First-principles data

orthorhombic Ti3TaNb2GeSi2 (Amm2) by HSE06 hybrid DFT => calculated energy gap 0.00 eV
monoclinic Li5SbO5 (C2/m) by DFT-LDA => ΔH_f -2.11 eV atom⁻¹
Ni6Ga2Al (C2/m) by PET-OMat-S (machine-learned potential) => ΔH_f -0.31 eV atom⁻¹
tetragonal NiTa3Nb2Ru6 (P4mm) by SevenNet-l3i5 (machine-learned potential) => ΔH_f -0.25 eV atom⁻¹
rhombohedral LiCr2IO6 (R3) by HSE06 hybrid DFT => calculated energy gap 3.44 eV
hexagonal Ni7Sn (P-6m2) by SevenNet-0 (machine-learned potential) => volume 11.8 A^3/atom
rhombohedral MgNb2Pt4Zn (R-3m) by GGA-PBEsol => wavenumber of the lowest-lying optical phonon at the Brillouin zone centre (negative if imaginary) -42.83 cm^-1
hexagonal Ir2B3 (P63/mmc) by HSE03 => bulk modulus B 313 GPa